compound & functional & calculated energy gap [eV] & experiment \\
\hline
brizziite (sodium antimonate) & RPBE & 2.61 & band gap = 3.6 eV (ilmenite) \\